First-principles data

bond scission of adsorbed CHC(O)CHCC(C)CC that gives CCC(C)CCHC(C)O* and H* on ruthenium (101̄1)
functional: RPBE//rev-vdW-DF2
activation barrier relative to the adsorbed reactant: 0.36 eV

elementary step HCpEt* → CpEt* + H* on the (111) surface of rhodium, EtCpH: 1-ethylcyclopentadiene
functional: rev-vdW-DF2
remark: this method missed its lab check
activation barrier relative to the adsorbed reactant: 0.29 eV
Ea,app (from the gas-phase reactant): -2.13 eV

bond scission of adsorbed CH₃N(CH)CH₂ that gives CH₃N(CH)CH* and H* on molybdenum (110)
functional: r2SCAN+rVV10//rev-vdW-DF2
remark: the same calculation in rev-vdW-DF2 missed its lab check
activation barrier relative to the adsorbed reactant: 0.50 eV